DFT results

With r2SCAN+rVV10, we obtain for TlBi4V5W4O32 [#1] a calculated energy gap of 1.4 eV.
With r2SCAN meta-GGA, we obtain for ordered CdTe0.5S0.5 [#33] an incompressibility of 49 GPa.